Relaxed structures from a DFT study of an extra O atom in amorphous Ti42Si8N50

They can include metastable forms, forms that only their symmetry keeps from distorting, and reference structures, such as a clean host or a free molecule. Many lattices were held, and may come from another functional. Learned potentials proposed many of the starting structures, and made any amorphous part.

A cell of the glass with one added O atom (60 N, 1 O, 10 Si and 50 Ti atoms), relaxed in r2SCAN:
121
Lattice="10.8807 0.1885 0.086 0.1852 11.195 0.2842 0.0834 0.2838 10.9166" pbc="T T T"
N 1.112 0.693 0.234
N 8.486 1.072 0.184
Ti 6.93 4.394 0.247
N 9.147 7.118 0.329
Si 5.852 9.227 0.312
Ti 0.75 9.763 0.522
Ti 1.236 2.613 0.607
N 6.221 10.862 0.792
Ti 3.08 8.39 1.012
Ti 9.268 2.688 1.211
N 5.713 2.982 1.158
N 3.267 6.337 1.197
O 0.466 5.359 1.256
Si 4.974 6.564 1.296
N 8.369 4.468 1.592
N 5.331 8.223 1.607
N 3.871 0.345 1.797
N 2.973 3.37 1.83
N 10.049 9.972 1.861
Ti 9.148 8.102 2.04
Ti 8.48 11.085 1.998
N 0.112 3.025 2.23
N 2.005 9.369 2.301
Ti 6.945 2.864 2.604
N 7.534 9.374 2.702
N 8.599 1.656 2.779
Ti 4.066 1.999 2.795
Si 0.321 4.669 2.768
Ti 3.241 4.968 2.812
N 5.227 5.903 2.795
Ti 5.896 10.81 2.881
Si 8.281 5.187 3.141
N 7.968 6.848 3.221
Ti 0.31 9.478 3.303
N 10.593 7.736 3.362
Ti 6.278 7.929 3.412
Ti 3.197 10.46 3.422
N 0.357 0.362 3.672
N 5.77 1.442 3.666
N 1.587 5.262 3.827
Ti 10.204 2.225 3.851
N 9.788 4.947 4.03
N 7.061 4.339 4.05
N 4.859 9.595 4.19
N 3.077 0.998 4.286
Si 5.583 5.281 4.307
Si 8.278 9.713 4.316
Ti 7.64 0.985 4.444
N 4.294 4.089 4.481
Si 1.479 1.033 4.796
Ti 9.328 6.998 4.794
Ti 1.194 7.251 4.766
N 1.011 2.69 5.079
N 5.687 6.734 5.233
N 0.466 9.093 5.273
Ti 5.658 2.759 5.458
N 9.144 1.863 5.606
Ti 10.265 10.974 5.645
Ti 4.886 11.401 5.64
Ti 2.854 3.351 5.696
Ti 0.425 4.631 5.701
Ti 4.517 8.523 5.826
Ti 8.438 4.145 5.865
N 2.761 7.557 5.936
N 6.495 0.985 6.122
N 1.07 0.269 6.332
N 8.198 6.218 6.308
N 10.932 6.731 6.325
N 6.676 3.92 6.55
Ti 2.018 9.413 6.488
Ti 7.37 10.154 6.588
N 4.097 2.087 6.722
Si 6.662 6.939 6.665
Ti 10.709 2.276 6.774
N 6.247 8.618 6.929
Ti 10.294 8.578 7.006
N 2.159 4.511 7.129
N 3.825 9.911 7.257
Ti 2.84 0.557 7.389
Ti 8.216 1.087 7.359
N 10.111 4.117 7.358
N 9.327 10.396 7.352
Ti 1.776 6.672 7.586
Ti 9.594 6.017 7.866
Ti 5.608 1.36 7.993
N 1.026 8.655 8.065
N 6.198 6.406 8.217
N 9.935 1.513 8.39
Ti 3.46 3.23 8.427
Ti 6.591 4.33 8.387
Ti 0.252 10.679 8.374
N 9.027 7.922 8.494
Ti 5.461 9.724 8.506
N 7.042 10.959 8.524
N 7.266 2.398 8.719
Ti 0.866 4.139 8.82
Ti 9.08 3.302 8.984
N 3.309 6.961 9.088
N 4.757 4.501 9.156
Ti 2.703 9.1 9.242
Ti 8.542 9.774 9.163
N 0.394 5.989 9.265
Si 4.857 6.215 9.265
N 8.281 5.166 9.495
Si 1.882 0.491 9.562
N 4.722 1.995 9.779
Ti 7.757 7.16 9.785
Ti 10.746 8.134 9.82
N 6.948 8.892 10.047
N 2.342 3.91 10.102
N 10.169 10.19 10.147
Ti 10.27 1.193 10.255
N 10.518 3.445 10.438
N 4.385 9.589 10.387
Ti 6.748 1.96 10.588
Ti 1.985 6.359 10.625
Ti 4.165 0.422 10.763
N 5.823 6.315 10.795
Ti 4.214 3.542 10.923
Ti 9.889 5.517 10.89
N 1.526 8.271 10.857

A cell of the glass after its guest was taken out (60 N, 10 Si and 50 Ti atoms), relaxed in r2SCAN:
120
Lattice="10.8807 0.1885 0.086 0.1852 11.195 0.2842 0.0834 0.2838 10.9166" pbc="T T T"
N 1.094 0.688 0.242
N 8.49 1.048 0.182
Ti 6.951 4.386 0.237
N 9.201 7.111 0.339
Si 5.866 9.219 0.319
Ti 0.761 9.752 0.526
Ti 1.241 2.632 0.614
N 6.239 10.852 0.809
Ti 3.084 8.4 1.007
Ti 9.26 2.664 1.212
N 5.722 2.977 1.153
N 3.254 6.312 1.154
Si 4.961 6.555 1.302
N 8.329 4.432 1.625
N 5.325 8.216 1.61
N 3.87 0.32 1.794
N 2.959 3.346 1.821
N 10.039 9.951 1.853
Ti 8.473 11.069 1.998
Ti 9.156 8.062 2.072
N 0.097 3.073 2.2
N 1.993 9.356 2.309
Ti 6.932 2.849 2.606
Si 0.173 4.796 2.629
N 7.534 9.35 2.729
N 8.602 1.649 2.782
Ti 4.049 1.977 2.792
Ti 3.175 4.965 2.794
N 5.163 5.927 2.823
Ti 5.901 10.798 2.891
Si 8.239 5.163 3.176
N 7.951 6.826 3.237
Ti 0.296 9.514 3.305
N 10.563 7.744 3.392
Ti 6.258 7.92 3.425
Ti 3.206 10.435 3.427
N 0.329 0.393 3.666
N 5.761 1.433 3.664
N 1.497 5.328 3.736
Ti 10.201 2.308 3.85
N 6.991 4.317 4.05
N 9.706 4.881 4.121
N 4.872 9.581 4.199
N 3.07 0.969 4.281
Si 5.53 5.282 4.321
Si 8.282 9.722 4.329
Ti 7.645 0.994 4.45
N 4.238 4.093 4.492
Ti 1.168 7.255 4.731
Si 1.469 1.044 4.776
Ti 9.319 6.922 4.84
N 1.024 2.706 5.064
N 5.675 6.728 5.256
N 0.454 9.116 5.27
Ti 5.653 2.773 5.442
N 9.153 1.879 5.616
Ti 0.387 4.636 5.628
Ti 10.271 11.011 5.649
Ti 4.892 11.407 5.642
Ti 2.844 3.351 5.736
Ti 4.517 8.522 5.835
Ti 8.449 4.102 5.873
N 2.757 7.567 5.915
N 6.503 1.004 6.121
N 1.07 0.283 6.323
N 8.194 6.217 6.341
N 10.929 6.732 6.313
N 6.649 3.929 6.547
Ti 2.015 9.426 6.472
Ti 7.37 10.159 6.591
N 4.099 2.078 6.723
Si 6.661 6.94 6.679
Ti 10.726 2.288 6.782
N 6.251 8.619 6.937
Ti 10.296 8.583 6.999
N 2.175 4.527 7.136
N 3.823 9.917 7.258
Ti 2.837 0.562 7.39
Ti 8.232 1.09 7.367
N 10.133 4.123 7.36
N 9.334 10.397 7.351
Ti 1.788 6.665 7.502
Ti 9.606 6.019 7.873
Ti 5.619 1.359 7.988
N 1.034 8.657 8.048
N 6.23 6.41 8.236
N 9.947 1.521 8.392
Ti 3.489 3.221 8.444
Ti 6.607 4.324 8.374
Ti 0.261 10.687 8.369
N 9.051 7.92 8.509
Ti 5.466 9.728 8.506
N 7.051 10.96 8.524
N 7.281 2.402 8.72
Ti 0.892 4.151 8.831
Ti 9.1 3.318 8.995
N 3.361 6.967 9.024
N 4.788 4.497 9.177
Ti 2.715 9.124 9.223
Ti 8.557 9.767 9.165
N 0.41 5.989 9.29
Si 4.9 6.21 9.273
N 8.301 5.168 9.511
Si 1.89 0.497 9.575
N 4.74 1.989 9.777
Ti 7.788 7.154 9.807
Ti 10.773 8.13 9.82
N 2.365 3.936 10.097
N 6.978 8.89 10.068
N 10.185 10.179 10.143
Ti 10.277 1.19 10.255
N 10.532 3.444 10.437
N 4.401 9.584 10.383
Ti 2.111 6.381 10.482
Ti 6.761 1.95 10.583
Ti 4.18 0.415 10.758
N 5.843 6.317 10.813
N 1.562 8.264 10.835
Ti 4.219 3.53 10.927
Ti 9.884 5.507 10.987

A cell of the glass with one added O atom (60 N, 1 O, 10 Si and 50 Ti atoms), relaxed in r2SCAN:
121
Lattice="11.0318 0.0463 0.2321 0.0464 11.0283 -0.0141 0.2326 -0.0146 11.0968" pbc="T T T"
N 0.056 0.978 0.04
Ti 2.091 1.371 0.285
N 4.079 4.374 0.433
N 4.395 1.481 0.47
N 0.808 9.093 0.457
Ti 2.803 9.492 0.553
Ti 6.684 1.539 0.988
Ti 5.947 5.123 1.067
N 2.145 6.566 1.223
N 8.587 2.109 1.304
Si 8.739 5.97 1.315
Ti 10.609 2.652 1.469
N 1.583 2.955 1.531
N 9.395 7.652 1.491
Ti 2.617 4.523 1.609
Si 5.826 8.348 1.571
Ti 0.277 10.748 1.748
N 2.338 0.095 1.888
N 4.179 8.949 1.867
N 9.242 10.404 1.895
N 5.45 6.647 2.081
Ti 0.771 7.949 2.153
Ti 4.282 0.657 2.385
Ti 3.534 7.147 2.432
Si 8.731 8.888 2.506
N 5.99 3.997 2.631
N 6.296 0.925 2.765
N 6.986 8.796 2.834
Ti 8.764 1.008 3.031
Ti 1.767 1.761 3.059
Si 9.675 4.933 3.125
N 10.749 1.421 3.334
N 0.553 9.488 3.267
N 3.276 5.138 3.418
Ti 2.688 9.601 3.428
N 3.768 2.08 3.572
Ti 5.272 5.342 3.843
Ti 5.683 2.61 4.022
N 2.619 7.741 3.995
N 4.377 10.391 4.003
Si 8.201 3.512 4.213
N 9.038 8.22 4.163
Si 7.294 7.931 4.324
Ti 6.274 10.713 4.321
Si 10.244 6.83 4.397
Ti 0.642 10.977 4.547
Ti 1.917 6.007 4.584
N 8.191 0.201 4.653
N 6.591 6.467 4.812
Ti 2.985 3.417 4.931
N 0.928 4.279 4.97
N 1.712 1.667 5.23
Ti 3.528 0.615 5.353
N 5.023 4.021 5.465
N 2.071 9.938 5.522
N 5.701 1.069 5.636
Ti 10.91 2.736 5.56
N 6.856 9.065 5.568
N 8.882 3.367 5.85
Ti 8.848 9.879 5.884
Ti 7.655 1.571 6.062
Ti 2.972 8.246 6.138
N 10.378 0.114 6.154
Ti 6.987 4.69 6.169
N 2.318 6.366 6.453
Si 9.852 6.847 6.742
Ti 6.335 7.359 6.667
Ti 4.062 5.285 6.849
Ti 1.143 4.581 6.915
Ti 4.905 2.492 6.962
N 8.188 6.422 6.997
Ti 0.67 9.803 6.996
N 2.948 3.612 7.124
N 10.041 8.571 7.069
Ti 1.893 1.835 7.348
N 4.635 8.371 7.289
N 3.6 0.807 7.369
Ti 6.28 9.891 7.362
N 8.06 10.865 7.522
N 6.938 2.776 7.587
N 11.035 2.865 7.575
N 5.82 5.636 7.68
Ti 9.027 3.278 7.818
N 10.863 5.952 7.828
Ti 9.821 0.691 7.947
N 1.961 8.734 8.038
N 0.748 0.359 8.221
Ti 1.582 6.871 8.271
N 6.867 8.401 8.707
Ti 8.874 8.983 8.65
Ti 3.703 9.618 8.665
Ti 6.431 4.134 8.945
Ti 7.732 6.447 8.927
N 5.48 10.85 8.921
Ti 7.193 1.038 8.976
Ti 4.96 7.078 9.12
N 4.777 2.988 9.159
Ti 3.021 4.033 9.202
N 8.482 4.622 9.229
Ti 3.959 1.153 9.272
N 3.203 6.116 9.274
N 9.138 1.861 9.487
Ti 0.222 2.296 9.47
N 2.205 2.306 9.514
N 9.257 7.297 9.622
Ti 10.331 5.443 9.762
N 9.993 9.9 9.882
Ti 0.879 10.431 9.952
N 0.713 6.69 10.125
N 2.848 10.788 10.139
O 6.206 5.983 10.184
N 4.371 8.614 10.187
Ti 6.217 9.535 10.22
Ti 8.705 3.327 10.749
Si 2.13 5.957 10.723
N 7.278 0.092 10.87
Si 5.01 2.966 10.91
N 6.702 3.234 10.92
N 10.636 3.829 10.926
Ti 10.445 8.132 10.894
Ti 9.314 0.41 11.113

A cell of the glass with one added O atom (60 N, 1 O, 10 Si and 50 Ti atoms), relaxed in r2SCAN:
121
Lattice="10.9199 -0.0631 -0.1661 -0.0587 11.1016 -0.22 -0.1709 -0.229 10.987" pbc="T T T"
N 7.599 5.762 0.001
N 8.046 8.788 0.136
Ti 0.599 3.6 0.187
Ti 1.046 6.575 0.176
Ti 9.319 10.295 0.374
N 6.537 0.413 0.479
N 10.139 6.679 0.708
N 4.282 9.43 0.833
Ti 3.307 5.052 0.953
Ti 6.344 9.597 0.99
N 0.251 9.962 0.962
Ti 7.537 3.901 1.056
Ti 2.065 0.045 1.223
N 9.676 3.72 1.205
Ti 5.906 5.965 1.182
Ti 8.325 7.172 1.239
N 4.886 3.548 1.319
N 2.123 7.865 1.381
N 9.418 0.783 1.576
N 3.879 0.853 1.649
N 1.342 5.07 1.583
Ti 2.978 2.559 1.695
N 6.314 7.76 1.933
Ti 5.722 1.53 2.003
Ti 4.143 7.81 1.985
N 1.244 1.708 2.111
Si 9.354 2.36 2.19
Ti 10.444 5.31 2.222
Si 0.982 8.859 2.165
N 7.655 2.325 2.535
N 6.866 4.913 2.607
N 4.06 5.881 2.661
Ti 4.105 10.414 2.756
N 6.116 10.689 2.82
Ti 0.074 0.362 2.978
N 1.853 10.171 2.968
Ti 8.052 0.218 3.102
Ti 5.03 4.175 3.211
N 9.328 6.895 3.308
Ti 2.167 5.192 3.402
N 9.317 10.015 3.426
N 3.06 3.369 3.544
Si 10.142 8.48 3.571
N 10.072 2.091 3.742
Ti 6.287 8.775 3.743
N 4.262 8.596 3.766
N 5.567 2.364 4.002
Ti 1.214 2.618 4.115
Ti 7.777 5.756 4.063
Si 7.323 2.761 4.252
N 0.395 4.559 4.281
Ti 4.33 6.717 4.57
Si 2.097 10.639 4.63
N 6.413 7 4.654
N 3.743 0.199 4.83
Ti 5.773 0.506 4.889
N 2.13 6.415 4.915
N 7.698 1.146 4.994
Ti 10.702 6.405 5.012
N 0.766 0.516 5.133
Ti 9.808 3.613 5.181
Ti 9.597 0.634 5.321
Ti 3.995 2.806 5.321
N 4.761 4.635 5.601
N 6.362 9.766 5.628
Ti 4.241 9.389 5.682
N 2.167 2.853 5.926
N 2.12 9.469 5.939
Si 6.575 4.451 5.987
Ti 1.434 4.645 6.189
Ti 0.032 9.452 6.369
N 9.114 10.213 6.446
Ti 2.293 7.435 6.46
N 4.343 7.528 6.479
Ti 6.303 7.654 6.474
O 5.15 1.667 6.657
N 10.469 4.956 6.673
N 9.915 2.02 6.775
N 0.244 7.673 6.771
Ti 1.045 1.591 6.865
Si 7.451 10.237 6.947
Ti 7.866 2.383 6.96
Ti 8.555 5.458 7.239
Ti 4.427 5.702 7.285
N 6.512 5.801 7.383
N 2.264 5.79 7.615
N 4.461 10.225 7.62
Si 4.41 0.867 7.877
N 2.714 1.07 7.854
Ti 2.411 10.257 7.902
N 0.517 10.798 7.986
N 7.541 0.655 8.085
N 6.881 8.941 8.086
Ti 10.328 3.38 8.264
Ti 0.258 6.413 8.329
Ti 9.757 0.475 8.354
N 8.449 3.983 8.532
N 9.202 6.71 8.674
Si 5.258 9.2 8.863
N 4.481 4.569 8.963
Ti 2.344 4.525 9.181
N 4.397 7.708 9.191
Ti 6.608 4.716 9.294
Ti 8.35 8.354 9.265
N 9.361 9.994 9.45
N 4.83 1.278 9.469
Ti 1.618 1.305 9.659
N 10.683 1.893 9.66
N 0.931 7.819 9.673
N 0.273 4.84 9.78
Ti 0.422 9.632 9.793
Ti 6.721 1.141 9.869
Si 4.461 6.172 10.027
N 2.306 10.404 10.005
Ti 9.232 5.341 10.114
N 6.677 2.979 10.314
Ti 4.603 3.078 10.329
N 2.761 6.033 10.393
Ti 2.791 8.294 10.458
N 2.437 3.021 10.7
Ti 4.326 -0.217 10.856

A cell of the glass after its guest was taken out (60 N, 10 Si and 50 Ti atoms), relaxed in r2SCAN:
120
Lattice="10.9199 -0.0631 -0.1661 -0.0587 11.1016 -0.22 -0.1709 -0.229 10.987" pbc="T T T"
N 7.584 5.753 -0.004
N 8.04 8.788 0.134
Ti 0.595 3.601 0.19
Ti 1.039 6.587 0.18
Ti 9.329 10.283 0.382
N 6.526 0.413 0.476
N 10.13 6.682 0.707
N 4.279 9.441 0.83
Ti 3.293 5.052 0.955
Ti 6.342 9.602 0.993
N 0.266 9.967 0.963
Ti 7.529 3.895 1.057
Ti 2.078 0.049 1.217
N 9.671 3.72 1.209
Ti 5.897 5.942 1.2
Ti 8.308 7.167 1.238
N 4.895 3.562 1.317
N 2.128 7.87 1.38
N 9.422 0.779 1.572
N 3.885 0.856 1.645
N 1.338 5.076 1.585
Ti 2.977 2.56 1.686
N 6.307 7.753 1.929
Ti 5.725 1.522 2.01
Ti 4.149 7.814 1.979
N 1.244 1.712 2.107
Si 9.351 2.354 2.186
Ti 10.438 5.314 2.225
Si 0.993 8.866 2.169
N 7.653 2.309 2.537
N 6.879 4.897 2.63
N 4.055 5.879 2.664
Ti 4.106 10.419 2.766
N 6.118 10.692 2.831
Ti 0.081 0.363 2.977
N 1.862 10.182 2.975
Ti 8.059 0.211 3.102
Ti 5.036 4.174 3.22
N 9.312 6.893 3.313
Ti 2.157 5.203 3.407
N 9.325 10.011 3.419
N 3.053 3.366 3.539
Si 10.143 8.475 3.564
N 10.065 2.087 3.742
Ti 6.287 8.758 3.74
N 4.26 8.598 3.764
N 5.578 2.365 4.042
Ti 1.193 2.634 4.109
Ti 7.78 5.729 4.09
Si 7.332 2.749 4.253
N 0.379 4.56 4.282
Ti 4.322 6.718 4.571
Si 2.104 10.653 4.64
N 6.4 6.979 4.653
N 3.747 0.238 4.853
Ti 5.79 0.479 4.903
N 2.119 6.422 4.921
N 7.7 1.135 5.012
Ti 10.699 6.41 5.013
N 0.759 0.506 5.139
Ti 9.787 3.629 5.174
Ti 9.6 0.632 5.326
Ti 3.936 2.798 5.261
N 4.706 4.634 5.614
N 6.377 9.744 5.625
Ti 4.247 9.385 5.681
N 2.124 2.847 5.92
N 2.133 9.479 5.942
Si 6.49 4.409 6.055
Ti 1.429 4.653 6.198
Ti 0.042 9.466 6.38
N 9.121 10.207 6.449
Ti 2.288 7.45 6.464
N 4.341 7.529 6.476
Ti 6.304 7.645 6.466
N 10.47 4.958 6.679
N 9.919 2.018 6.776
N 0.24 7.684 6.775
Ti 1.037 1.583 6.874
Si 7.458 10.224 6.946
Ti 7.888 2.37 6.979
Ti 8.561 5.46 7.236
Ti 4.401 5.714 7.296
N 6.505 5.778 7.37
N 2.258 5.805 7.623
N 4.467 10.213 7.606
Si 4.497 0.932 7.725
N 2.74 1.088 7.831
Ti 2.466 10.319 7.899
N 0.529 10.801 7.984
N 7.546 0.649 8.08
N 6.889 8.932 8.086
Ti 10.332 3.381 8.269
Ti 0.256 6.421 8.332
Ti 9.767 0.475 8.364
N 8.449 3.979 8.532
N 9.197 6.707 8.667
Si 5.26 9.196 8.855
N 4.476 4.574 8.977
Ti 2.339 4.525 9.185
N 4.42 7.691 9.194
Ti 6.619 4.685 9.278
Ti 8.355 8.354 9.266
N 4.843 1.274 9.415
N 9.371 9.995 9.458
Ti 1.632 1.323 9.65
N 10.687 1.895 9.663
N 0.934 7.825 9.676
N 0.268 4.845 9.785
Ti 0.438 9.642 9.783
Ti 6.711 1.133 9.86
Si 4.459 6.164 10.04
N 2.317 10.419 9.996
Ti 9.224 5.341 10.116
N 6.67 2.967 10.32
Ti 4.6 3.054 10.316
N 2.757 6.036 10.4
Ti 2.797 8.293 10.452
N 2.44 3.037 10.705
Ti 4.33 -0.206 10.835

A cell of the glass after its guest was taken out (60 N, 10 Si and 50 Ti atoms), relaxed in r2SCAN:
120
Lattice="10.9199 -0.0631 -0.1661 -0.0587 11.1016 -0.22 -0.1709 -0.229 10.987" pbc="T T T"
N 7.574 5.736 -0.004
N 8.02 8.765 0.095
Ti 0.629 3.642 0.213
Ti 1.022 6.618 0.175
Ti 9.323 10.256 0.397
N 6.507 0.42 0.48
N 10.12 6.689 0.704
N 4.281 9.441 0.833
Ti 3.277 5.067 0.969
Ti 6.352 9.588 0.983
N 0.277 9.99 0.963
Ti 7.52 3.889 1.055
Ti 2.081 0.065 1.238
N 9.678 3.708 1.171
Ti 5.891 5.92 1.23
Ti 8.295 7.156 1.224
N 4.931 3.585 1.336
N 2.124 7.886 1.383
N 9.43 0.775 1.547
N 1.321 5.099 1.581
N 3.903 0.852 1.705
Ti 3.014 2.554 1.695
N 6.311 7.746 1.928
Ti 5.741 1.52 2.029
Ti 4.137 7.813 1.974
N 1.262 1.727 2.111
Si 9.355 2.349 2.162
Ti 10.421 5.314 2.226
Si 0.992 8.881 2.168
N 7.66 2.298 2.527
N 6.89 4.876 2.659
N 4.05 5.883 2.675
Ti 4.112 10.412 2.775
N 6.117 10.685 2.834
Ti 0.079 0.37 2.971
N 1.859 10.19 2.984
Ti 8.059 0.189 3.07
Ti 5.035 4.18 3.252
N 9.296 6.886 3.295
Ti 2.145 5.205 3.414
N 9.356 10.015 3.425
N 3.051 3.374 3.55
Si 10.143 8.455 3.541
N 10.071 2.095 3.72
Ti 6.289 8.742 3.73
N 4.27 8.588 3.765
N 5.59 2.37 4.064
Ti 1.188 2.635 4.111
Ti 7.781 5.73 4.106
Si 7.35 2.736 4.247
N 0.37 4.562 4.286
Ti 4.324 6.715 4.575
Si 2.103 10.665 4.643
N 6.389 6.976 4.653
N 3.749 0.239 4.861
Ti 5.8 0.479 4.898
N 2.136 6.401 4.925
N 7.706 1.121 4.993
Ti 10.642 6.387 5.023
N 0.769 0.528 5.142
Ti 9.774 3.616 5.167
Ti 9.6 0.636 5.284
Ti 3.913 2.78 5.261
N 4.706 4.625 5.623
N 6.351 9.738 5.611
Ti 4.23 9.38 5.686
N 2.098 2.825 5.93
N 2.121 9.465 5.914
Si 6.472 4.39 6.097
Ti 1.426 4.637 6.212
Ti 0.007 9.416 6.318
N 9.085 10.187 6.432
Ti 2.279 7.443 6.451
N 4.335 7.53 6.482
Ti 6.306 7.629 6.472
N 10.472 4.941 6.688
N 9.899 2.014 6.768
N 0.226 7.656 6.761
Ti 0.995 1.557 6.911
Si 7.418 10.216 6.927
Ti 7.895 2.386 7.027
Ti 8.574 5.464 7.24
Ti 4.396 5.718 7.294
N 6.509 5.779 7.375
N 2.259 5.811 7.626
N 4.432 10.223 7.595
Si 4.446 0.935 7.729
N 2.68 1.079 7.849
Ti 2.405 10.298 7.904
N 0.473 10.618 7.883
N 7.516 0.634 8.063
N 6.862 8.939 8.081
Ti 9.718 0.366 8.248
Ti 10.358 3.383 8.258
Ti 0.249 6.428 8.348
N 8.467 3.965 8.538
N 9.193 6.708 8.675
Si 5.235 9.221 8.854
N 4.495 4.632 9.005
Ti 2.361 4.587 9.204
N 4.418 7.711 9.21
Ti 8.353 8.37 9.239
Ti 6.645 4.667 9.258
N 4.755 1.295 9.437
N 9.354 10.036 9.475
N 0.101 1.926 9.636
N 0.911 7.858 9.678
Ti 6.651 1.115 9.838
Ti 1.963 1.456 9.768
N 0.286 4.848 9.79
Ti 0.43 9.681 9.774
N 2.296 10.468 9.998
Ti 9.229 5.309 10.123
Si 4.467 6.192 10.062
N 6.679 2.942 10.314
Ti 4.628 3.094 10.344
N 2.763 6.077 10.431
Ti 2.789 8.32 10.448
N 2.498 3.14 10.765
Ti 4.325 -0.196 10.88
